When the (110) surface of Li3NbO4 (space group Pmn21) (8.5 Å film) is calculated with GGA-PBEsol, the surface energy is 0.5 J/m2.

We ran HSE on the (11-20) Mn2SnF6 surface (space group P-31m, No. 162) (film 8.3 angstroms in thickness) and found that its surface energy is 0.3 J/m2.

When the (11-20) SrZnO2 surface (space group R-3m, No. 166) (film 3.8 angstroms in thickness) is calculated with MACE-MPA-0+D3(BJ) (machine-learned potential), the surface energy is 0.7 J/m2.

When the (100) BaAg2GaGe surface (space group P4/nmm, No. 129) (film 6.8 angstroms in thickness) is calculated with r2SCAN+SOC (remark: doubtful: it includes the strain energy of another functional's geometry), the surface energy is 0.8 J/m2.

We ran MACE-MPA-0 (machine-learned potential) on the (100) PrMnSi surface (space group P4/nmm, No. 129) (film 3.9 angstroms in thickness) and found that its surface energy is 1.3 J/m2.

When the (0001) Ca3Mg4 surface (space group P6_3/m, No. 176) (film 13.6 angstroms in thickness) is calculated with r²SCAN, the surface energy is 0.6 J/m2.

When the (010) surface of NaBH3 (space group P-1) (12.7 Å film) is calculated with TM (remark: doubtful: it includes the strain energy of another functional's geometry), the surface energy is 0.3 J/m2.

When the (110) SrFe2ZrO6 surface (space group Pmn2_1, No. 31) (film 8.8 angstroms in thickness) is calculated with r²SCAN (remark: not the ground state; doubtful: it includes the strain energy of another functional's geometry), the surface energy is 1.4 J/m2.

When the (010) surface of In3Se2S2 (space group C2/m) (7.7 Å film) is calculated with HSE (remark: doubtful: it includes the strain energy of another functional's geometry), the surface energy is 0.1 J/m2.

We ran r2SCAN+SOC on the (10-10) Sc6WSb2 surface (space group P-62m, No. 189) (film 6.5 angstroms in thickness) (remark: doubtful: it includes the strain energy of another functional's geometry) and found that its surface energy is 1.0 J/m2.

When the (11-20) Ti2PdN surface (space group R-3m, No. 166) (film 7.3 angstroms in thickness) is calculated with r2SCAN+D3(BJ), the surface energy is 2.6 J/m2.

When the (111) Pd2P surface (space group Fm-3m, No. 225) (film 19.6 angstroms in thickness) is calculated with r²SCAN, the surface energy is 0.8 J/m2.

When the (100) IrRhCo2 surface (space group I-4m2, No. 119) (film 3.6 angstroms in thickness) is calculated with PET-OMat-S (machine-learned potential), the surface energy is 2.4 J/m2.

We ran GGA-PBEsol on the (110) TiCoNiGa surface (space group F-43m, No. 216) (film 8.2 angstroms in thickness) and found that its surface energy is 2.0 J/m2.

When the (010) Hg2ZnS3 surface (space group Cmc2_1, No. 36) (film 3.5 angstroms in thickness) is calculated with optB88-vdW (remark: doubtful: it includes the strain energy of another functional's geometry), the surface energy is 0.3 J/m2.

When the (001) surface of KAu3Sn3 (space group Pmmn) (9.3 Å film) is calculated with optB86b-vdW (remark: doubtful: it includes the strain energy of another functional's geometry), the surface energy is 0.7 J/m2.

When the (100) Pd4Cu5 surface (space group I4/mmm, No. 139) (film 8.0 angstroms in thickness) is calculated with WC, the surface energy is 2.1 J/m2.

We ran r2SCAN+D3(BJ) on the (100) YCuBi2 surface (space group P4/nmm, No. 129) (film 6.7 angstroms in thickness) and found that its surface energy is 0.9 J/m2.

When the (001) ZrCo4P2 surface (space group P4_2/mnm, No. 136) (film 3.5 angstroms in thickness) is calculated with GGA-PBEsol, the surface energy is 2.6 J/m2.

We ran DFT-LDA on the (110) surface of MoNiCu2 (space group P4mm) (3.7 Å film) (remark: doubtful: it includes the strain energy of another functional's geometry) and found that its surface energy is 2.4 J/m2.

We ran GGA-PBEsol on the (110) Zr6C5 surface (space group C2/m, No. 12) (film 4.7 angstroms in thickness) and found that its surface energy is 2.7 J/m2.

When the (001) Rb2PdN2O4Cl2 surface (space group Cmce, No. 64) (film 11.6 angstroms in thickness) is calculated with r²SCAN, the surface energy is 0.1 J/m2.

When the (110) La3IrAu surface (space group Cmcm, No. 63) (film 11.9 angstroms in thickness) is calculated with r2SCAN+SOC (remark: doubtful: it includes the strain energy of another functional's geometry), the surface energy is 0.9 J/m2.

When the (110) surface of half-Heusler TiIrAs (space group F-43m) (10.4 Å film) is calculated with GGA-PBEsol, the surface energy is 2.0 J/m2.

When the (11-20) Nb2CSb surface (space group R-3m, No. 166) (film 11.4 angstroms in thickness) is calculated with r2SCAN+SOC (remark: doubtful: it includes the strain energy of another functional's geometry), the surface energy is 1.9 J/m2.

We ran DFT-LDA on the (11-20) surface of CsBr3 (space group R-3m) (12.8 Å film) (remark: doubtful: it includes the strain energy of another functional's geometry) and found that its surface energy is 0.1 J/m2.

We ran GGA-PBEsol on the (11-20) MgZn3SSe3 surface (space group P3m1, No. 156) (film 6.0 angstroms in thickness) and found that its surface energy is 0.4 J/m2.

We ran GGA-PBEsol on the (101) Pd5Cu4 surface (space group I4/mmm, No. 139) (film 6.7 angstroms in thickness) and found that its surface energy is 1.9 J/m2.

We ran HSE on the (11-20) surface of SrNiF6 (space group R-3m) (10.7 Å film) and found that its surface energy is 0.2 J/m2.

We ran GGA-PBEsol on the (11-20) SrAg2SeTe surface (space group P3m1, No. 156) (film 4.5 angstroms in thickness) and found that its surface energy is 0.4 J/m2.

We ran vdW-DF3-opt2 on the (100) LaTi2Ga4 surface (space group I4/mmm, No. 139) (film 10.3 angstroms in thickness) (remark: doubtful: it includes the strain energy of another functional's geometry) and found that its surface energy is 1.5 J/m2.

When the (010) HfCoSi3 surface (space group Cmmm, No. 65) (film 10.2 angstroms in thickness) is calculated with HSE (remark: doubtful: it includes the strain energy of another functional's geometry), the surface energy is 2.5 J/m2.